Calculated properties

formula  space group  system  method  result
KLaZrSnO6  I-4  +1% biaxial strain in the (110) plane  r²SCAN  a-axis lattice constant 5.732 angstrom; length of lattice vector c 8.384 angstrom; mass density 5.836 g/cm3; average nearest-neighbor distance 2.184 angstrom; minimum distance from K to its nearest neighbors 2.766 angstrom; longest center-to-vertex distance in the K coordination polyhedron 3.556 angstrom
AgSnSb  P3m1  +1% biaxial strain in the (0001) plane  r²SCAN  a-axis lattice constant 4.230 angstrom; length of lattice vector c 4.968 angstrom; mass density 7.513 g/cm3; average nearest-neighbor distance 2.928 angstrom; minimum distance from Sn to its nearest neighbors 2.960 angstrom; longest center-to-vertex distance in the Sn coordination polyhedron 2.982 angstrom